DFT results

formula, symmetry, theory, formation energy from the elements [eV atom⁻¹], experiment
epsilon-Cu3Sn, Cmcm, PBE0, -0.06, Cu3Sn (ε): formation enthalpy = -30 kJ/mol
Fe2Mo3O8, P63mc, vdW-DF2, -1.94, -
half-Heusler TiNiSb, -, rVV10, -0.40, -
CaMg2Bi2, P-3m1, PBEsol, -0.57, -